compound	symmetry	case	method	conduction-band effective mass [mₑ]	lab value
ordered GeS0.5Te0.5	R3m	+0.5% (0001) biaxial strain	rev-vdW-DF2	0.34	-
cubic BAs	F-43m	+1.6% biaxial strain in the (111) plane, other dimensions held	PBEsol	0.30	-
B2AsSb	R3m	[0001] axis strained uniaxially by -3%	PBEsol	0.32	-
ordered In0.5Al0.5N	R3m	-	LDA	0.15	-
CaF2	Fm-3m	+1% biaxial strain in the (111) plane	GLLB-SC	0.62	-
O3-NaRhO2	R-3m	-3% biaxial strain in the (0001) plane	WC	0.77	-
zinc-blende ZnS	F-43m	+0.8% (001) biaxial strain	r²SCAN+D3(BJ)	0.20	unstrained ZnS (zincblende, F-43m): electron mass 0.34 m_e (average mass at zone centre)
double perovskite dicesium sodium yttrium hexachloride	-	-	LDA	1.49	-